DFT results

We ran r2SCAN on a (100)-oriented AlHg₂AgS₄ surface (space group I-42m, #121) (terminated by 2 S, with AgHg₂Al beneath) and found that its surface energy γ is 0.4 J m-2.
We ran r2SCAN+rVV10 on a (010)-oriented Y₅SbTe₅ surface (space group C2/m, #12) (Y₅SbTe₅-terminated, with Y₅SbTe₅ beneath) and found that its out-of-plane displacement of outer yttrium atoms (positive away from the slab centre) is -0.21 Å and its out-of-plane displacement of outer antimony atoms (positive away from the slab centre) is 0.16 Å.
When a Ga-on-S antisite defect (GaS) in chalcopyrite GaCuS₂ is calculated with HSE06, the (+/0) charge transition level above the VBM is 0.89 eV, the (+/0) charge transition level below the CBM is 1.26 eV, the (0/-) charge transition level above the VBM is 1.56 eV and the (0/-) charge transition level below the CBM is 0.59 eV.
When O vacancy in CaSc2O4 (space group Fd-3m) is calculated with r2SCAN with HSE06 band edges (remark: further charges may be stable), the 300 K emission peak width (FWHM) for capture of a VBM hole by the +1 charge state is 0.60 eV.